HSE06 gives the (11-20) facet of CrAlF6 (chromium aluminum fluoride) (R-3, no. 148) (t_film = 12.4 Å) a mean nearest-neighbor separation of 1.787 Å, a slab thickness d between the centres of the outermost atoms of 13.04 Å and a minimum nearest-neighbour distance of 1.644 Å. r²SCAN predicts that Zr4CN2O (Cmmm, no. 65) has an average DOS within approximately ±0.4 eV of the Fermi level of 0.274 states/eV per atom, a GH of 137.7 GPa, a VRH Young's modulus of 344.9 GPa, a ΔH_mix relative to Zr4C3O (Cmmm) and Zr4N3O (Cmmm) of -39.13 meV per atom, a Poisson's ratio (Hill) of 0.253 and a longitudinal wave velocity of the polycrystalline aggregate of 7.675 km/s.